First-principles data

Q: What does DFT-PBEsol give for Nb2TaO6 [#136]?
A: The lowest zone-centre optic mode frequency (negative when imaginary) is -49.22 cm^-1.

Q: What does EAM (force field) give for Ag5Pd4 [#139]?
A: The lowest zone-centre optic mode frequency (negative when imaginary) is 93.02 cm^-1.